DFT results

compound	symmetry	case	method	remark	result
Ti$_2$AlC	P6$_3$/mmc, #194	vacancy-assisted Fe migration, Al-site substitutional–vacancy pair, vacancy also on the Al site	r2SCAN meta-GGA	-	local magnetic moment on Fe in the transition state 2.80 μ_B; defect relaxation volume in the saddle-point configuration -0.5 Å³; minimum Fe-Al distance at the transition state 2.76 Å; minimum Fe-Ti distance at the transition state 2.77 Å
trimolybdenum silicide	Pm$\bar{3}$n, #223	boron trapped by the silicon vacancy, B adjacent to 12 Mo	r2SCAN meta-GGA	not checked against measurements	ZPE-uncorrected E$_{bind}$(B_i–vacancy) with attraction taken as positive 5.25 eV; interstitial B–vacancy binding energy including zero-point energy (positive = attractive) 5.32 eV